Simulation summary

atomic C on CO-precovered Ir(111) (7.8 CO/nm²), cell cross-section 1.03 nm^2; rev-vdW-DF2 (remark: this method missed its lab check on clean surfaces); formation energy (against CH4(g) and H2(g)) 1.83 eV; change in adsorption energy from the clean surface (positive if weaker) 0.44 eV